Simulation summary

TaNiSi in F-43m | LAK | volume: 15.3 Å³ per atom
PtPd2Cd in P4/mmm | LDA | volume: 15.1 Å³ per atom
triclinic Au4Sn3GeAs4 in P1, #1 | HSE06 | volume: 24.4 Å³ per atom
Mg3Pt2Cu in P4/mmm | r2SCAN | volume: 15.4 Å³ per atom